Simulation summary

r2SCAN predicts that Pt2Co3Rh in #164 has a lattice constant a of 2.672 Å, a lattice constant c of 12.78 Å, a density of 14.08 g/cm³, a mean distance to the nearest neighbour of 2.615 Å and a shortest distance between two atoms of 2.587 Å.